* Mg₇(HPO₄)₄(PO₄)₂ in No. 2: r2SCAN shifted to the HSE06 gap static refractive index n(0) 1.59, electronic dielectric constant 2.53, index of refraction at 589 nm 1.60, birefringence Δn at long wavelengths 0.031, optical anisotropy Δn (589 nm) 0.032, V-number 90
* Sc₆Pb₅ in No. 72: DFT-r2SCAN Re εr at 633 nm wavelength 3.4, imaginary part of the dielectric function at 633 nm 21